crystal  symmetry  method  bulk modulus [GPa]
CaP4  P21/c  r²SCAN  53